Computed values

We ran r2SCAN on AuPdNb₆ (Pm3̄, No. 200) and found that its ρ is 10.19 g cm⁻³, its formation energy with respect to competing phases is 18 meV per atom, its cohesive energy E_c is 5.91 eV/atom and its total density of states (TDOS) at E_F is 1.40 per eV per atom. We ran r²SCAN+rVV10 on Bi₂Se (P3̄m1, No. 164) and found that its ρ is 8.60 g cm⁻³, its cohesive energy E_c is 2.82 eV/atom and its total density of states (TDOS) at E_F is 0.098 per eV per atom.